LDA run on Ge2SiN4 (space group Pm), -2% uniaxial strain along [010] finished: calculated band gap = 3.15 eV
PBE+rVV10L run on In2CuTe4 (space group I-4), +2% (100) biaxial strain finished: density of states within about 0.2 eV of the Fermi level = 0.531 states/eV per atom
rev-vdW-DF2 run on ScGeBi3S7 (space group P3m1) finished: hole mass (harmonic mean over directions) = 0.696 m_e
PBEsol run on InAl2Sc3N6 (space group C2/m) finished: lattice constant a = 9.817 Å, lattice constant b = 4.383 Å, lattice constant c = 6.212 Å, density = 5.082 g/cm³, mean distance to the nearest neighbour = 2.106 Å, β of the conventional cell = 108.6 °
PBE run on WZrS2 (space group Pmm2), under uniaxial strain of -2% in the [010] direction finished: density of states within about 0.2 eV of the Fermi level = 0.519 states/eV per atom, mean Fermi velocity = 4.708 10⁵ m/s, uniaxial stress, positive in tension = -4.862 GPa
PBEsol+D3(BJ) run on Ga2AlInS6 (space group Cm), +1.5% strain along the [010] axis, no transverse cell relaxation finished: calculated smallest direct gap = 1.325 eV
LDA run on Mn2MgS4 (space group Fd-3m), under uniaxial strain of -3% in the [110] direction finished: density of states within about 0.4 eV of the Fermi level = 0.655 states/eV per atom, spin polarisation near the Fermi level = -86.95 %, largest spin moment on one atom = 1.946 μB, energy relative to the unstrained cell = 3.882 meV/atom, uniaxial stress, positive in tension = -2.485 GPa
GFN1-xTB (tight binding) run on Zr2Se3S, 2D form, biaxially strained in plane by -3% finished: hole mass (harmonic mean over directions) = 0.359 m_e, energy relative to the unstrained cell = 16.10 meV/atom, mean in-plane stress, positive in tension = -2.124 N/m
PBE run on Ni6Co3FeMn2 (space group Pmm2), +0.8% (001) biaxial strain finished: density of states within about 0.4 eV of the Fermi level = 1.078 states/eV per atom, spin polarisation near the Fermi level = -19.81 %, largest spin moment on one atom = 3.084 μB, energy relative to the unstrained cell = 0.938 meV/atom, mean in-plane stress, positive in tension = 1.789 GPa
rigid-ion Morse (force field) run on TiBa3O5 (space group I4/mcm), +0.5% (110) biaxial strain finished: volume = 18.1 Å³ per atom
LDA run on Bi2Pt8Te (space group P4/mmm), pressurized to 4.5 GPa finished: density of states within about 0.4 eV of the Fermi level = 0.418 states/eV per atom
HSEsol run on ZnSnSSe, 2D form (remark: doubtful) finished: ionization potential = 5.17 eV